Simulation summary

Q: What does DFT (r2SCAN) give for SrSb(HTeO₆)(OH)F (space group P2₁/c)?
A: The density is 4.85 g/cm³, the energy above competing phases is 26 meV/atom and the cohesive energy is 4.18 eV/atom.

Q: What does r²SCAN+rVV10 give for Hf₂₁Te₆Se₈ (space group Imm2) (NM calculation)?
A: The density is 10.85 g/cm³, the cohesive energy is 5.97 eV/atom and the states at Fermi level is 0.345 per eV per atom.

Q: What does DFT (r2SCAN) give for LiSn₃ (space group R3̄m)?
A: The density is 5.04 g/cm³, the energy above competing phases is 50 meV/atom and the states at Fermi level is 0.05 per eV per atom.

Task: estimate the DFT (r2SCAN) result for ThHfO₄ (space group C2/c).
Answer: density 9.69 g/cm³, energy above competing phases 55 meV/atom and cohesive energy 7.89 eV/atom

Q: What does DFT (r2SCAN) give for KHf20Ta6C24Se4 (space group P2/m)?
A: The density is 11.71 g/cm³, the energy above competing phases is 42 meV/atom, the cohesive energy is 7.76 eV/atom and the states at Fermi level is 0.18 per eV per atom.

Q: What does DFT (r2SCAN) give for Mo₄GaSi₇ (space group Pm)?
A: The density is 6.30 g/cm³, the energy above competing phases is 36 meV/atom, the cohesive energy is 5.23 eV/atom and the states at Fermi level is 0.18 per eV per atom.

Task: estimate the DFT (r2SCAN) result for FeGaB (space group Pmma).
Answer: density 6.91 g/cm³, energy above competing phases 97 meV/atom, cohesive energy 4.65 eV/atom and states at Fermi level 0.32 per eV per atom

Task: estimate the DFT (r2SCAN) result for Cu₂WS₄ (space group P4̄2m).
Answer: density 4.57 g/cm³ and cohesive energy 4.48 eV/atom

Task: estimate the DFT (r2SCAN) result for Cu₃HgTeI₃ (space group R3m).
Answer: density 6.28 g/cm³, energy above competing phases 61 meV/atom and cohesive energy 2.44 eV/atom

Q: What does DFT (r2SCAN) give for VO(OH) (space group Pnma)?
A: The density is 3.99 g/cm³, the cohesive energy is 5.24 eV/atom and the states at Fermi level is 0.074 per eV per atom.
When it is measured, the density is 4 g/cm³ (montroseite).

Task: estimate the r²SCANh result for Ga₂₆BiAs₂₇ (space group F4̄3m).
Answer: density 5.39 g/cm³ and energy above competing phases 36 meV/atom

Q: What does DFT (r2SCAN) give for TiCu24Al7 (space group Fm-3m)?
A: The density is 7.52 g/cm³, the energy above competing phases is 47 meV/atom, the cohesive energy is 4.00 eV/atom and the states at Fermi level is 0.38 per eV per atom.